BEEF-vdW run on monoclinic Ag2HgSnS3Se in Cm, [010] axis strained uniaxially by +2% finished: lowest zone-center optical phonon frequency (negative if imaginary) = 18.37 1/cm
vdW-DF3-opt1 run on tetragonal SrSn2Bi in P4/mmm (remark: without LO-TO splitting) finished: highest optical phonon frequency at Γ = 139 1/cm